We ran GGA-PBEsol on tetragonal TaCo8 (space group I4/mmm, no. 139) (spins ferromagnetic) and found that its electronic density of states near the Fermi level (within about 0.4 eV) is 1.173 states/eV per atom, its spin polarization near the Fermi level is -51.93 % and its max. atomic spin moment ms is 1.369 Bohr magnetons. We ran BLYP on trigonal InGeP (space group P3m1, no. 156) and found that its electronic density of states near the Fermi level (within about 0.2 eV) is 0.313 states/eV per atom and its average Fermi velocity is 9.288 10⁵ m/s. When tetragonal Ni3Co4Ga (space group P4/mmm, no. 123) is calculated with MACE-MPA-0 (machine-learned potential), the formation enthalpy is -0.1 eV/atom. When tetragonal FeCo3Zn4 (space group P4/mmm, no. 123) (-3% biaxial strain in the (001) plane) is calculated with r²SCAN (remark: doubtful: the run may have ended in a false, metastable or unconverged electronic or spin state), the c is 15.33 angstrom, the mass density is 8.317 g cm⁻³, the d_max from Zn to its first coordination shell is 2.654 angstrom and the (001) out-of-plane strain is 6.944 %. We ran GGA-PBEsol on tetragonal BaSrIrO4 (space group I4mm, no. 107) (remark: doubtful: the cells may be in different spin or electronic states, so their differences needn't come from the stated change) and found that its electronic density of states near the Fermi level (within about 0.4 eV) is 0.441 states/eV per atom. When 2H-cuprous aluminate (+4.5% shear strain between [1-100] and [0001]) is calculated with PBEsol+D3(BJ), the energy relative to the unstrained structure is 2.108 meV atom⁻¹ and the shear component of the stress tensor is 1.530 GPa. We ran GGA-PBEsol on tetragonal Zr2PdNiCu2In2 (space group P-4m2, no. 115) and found that its electronic density of states near the Fermi level (within about 0.2 eV) is 0.418 states/eV per atom. We ran PBEsol+DMFT on orthorhombic Li3NbS2Se2 (space group Cmm2, no. 35) (-1.6% biaxial strain in the (100) plane) and found that its theoretical electronic band gap is 2.7 eV. When monoclinic ordered GaTe0.25Se0.75 (space group Cm, no. 8) (+0.8% uniaxial strain along [010]) is calculated with r2SCAN+D3(BJ), the d_max from Te to its first coordination shell is 2.633 angstrom and the avg. transverse strain εT is -0.221 %. When MgPtSn (space group F-43m) is calculated with MACE-MPA-0 (machine-learned potential), the volume per atom is 21 A^3/atom. We ran TM on cubic Ba2WTiO6 (space group Fm-3m, no. 225) and found that its electronic density of states near the Fermi level (within about 0.2 eV) is 0.301 states/eV per atom. When monoclinic Pt2PdNi3 (space group P2/m, no. 10) is calculated with r²SCAN, the electronic density of states near the Fermi level (within about 0.2 eV) is 1.003 states/eV per atom, the spin polarization near the Fermi level is -62.92 % and the max. atomic spin moment ms is 0.938 Bohr magnetons. When trigonal Hf5S2Se4Te4 (space group P3m1, no. 156) is calculated with r2SCAN+D3(BJ), the formation enthalpy is -1.4 eV/atom. When orthorhombic MgZr3Ir2NiZn2 (space group Amm2, no. 38) is calculated with HSE, the theoretical electronic band gap is 0.0 eV. We ran r²SCAN on Sr2ZrPbO6 (space group P21/c) and found that its lattice constant a is 5.837 angstrom, its unit-cell edge length b is 5.919 angstrom, its c is 10.14 angstrom, its mass density is 6.606 g cm⁻³, its average nearest-neighbour interatomic distance is 2.187 angstrom and its β (conventional cell) is 125.1 deg. We ran LDA on tetragonal Co3Ni (space group P4/mmm, no. 123) and found that its net magnetization is 1.3 μB per atom. When monoclinic C2CuN2Se2 (space group C2/m, no. 12) is calculated with LDA (remark: doubtful: it includes the strain energy of another functional's geometry), the formation enthalpy is 0.5 eV/atom. We ran HSE on BaCaGeS4 (space group P21/m) (-1% uniaxial strain along [100]) and found that its theoretical electronic band gap is 3.5 eV. When trigonal AgAuNiSn (space group P3m1, no. 156) is calculated with HSE (remark: without LO-TO splitting), the highest Γ-point phonon frequency is 240 cm^-1. When tetragonal Co2Pt4AuCu (space group P4mm, no. 99) (+3% biaxial strain in the (110) plane, other dimensions held) is calculated with r²SCAN, the net magnetization is 0.7 μB per atom. We ran LDA on monoclinic Al2ZnSnN4 (space group Pm, no. 6) and found that its formation enthalpy is -1.1 eV/atom. We ran GGA-PBEsol on monoclinic MgSnP2O8 (space group C2/m, no. 12) (remark: doubtful) and found that its harmonic mean of the directional hole effective masses is 1.972 mₑ. When hexagonal Zr3CrAl3Si2 (space group P-62m, no. 189) is calculated with GGA-PBEsol (remark: without LO-TO splitting), the highest Γ-point phonon frequency is 382 cm^-1. When B2 NiMn (+1% uniaxial strain along [001]) is calculated with PBEsol+SOC, the net magnetization is 2.1 μB per atom. When trigonal CdBi2O6 (space group P-31m, no. 162) (at 7.5 GPa) is calculated with GGA-PBEsol, the electronic density of states near the Fermi level (within about 0.2 eV) is 0.289 states/eV per atom. When monoclinic Ge7Se6Te (space group C2/m, no. 12) (at 3 GPa) is calculated with PET-OMat-S (machine-learned potential), the volume per atom is 22 A^3/atom. We ran GGA-PBEsol on MgB2GeN4 (space group I-42m) and found that its effective mass of electrons is 0.58 mₑ. When trigonal RbCrS2O8 (space group P-3, no. 147) is calculated with GGA-PBEsol (remark: doubtful), the effective mass of electrons is 6.37 mₑ. When monoclinic SnGeSi4C4 (space group Cm, no. 8) (-1.2% biaxial strain in the (010) plane) is calculated with GGA-PBEsol, the volume per atom is 13 A^3/atom. When wurtzite magnesium telluride (space group P6_3mc, no. 186) (-4.5% uniaxial strain along [11-20]) is calculated with r²SCAN, the effective mass of electrons is 0.19 mₑ. When CePt2P2 (space group I4/mmm) is calculated with GGA-PBEsol, the mass density is 11.74 g cm⁻³, the average nearest-neighbour interatomic distance is 2.514 angstrom, the lattice constant a is 4.037 angstrom, the c is 10.28 angstrom and the Pt-site bond length averaged over the 4 nearest neighbours is 2.476 angstrom. When LaCoNb2O7Br (space group P4/mmm) (-0.75% biaxial strain in the (001) plane) is calculated with r²SCAN, the net magnetization is 0.2 μB per atom.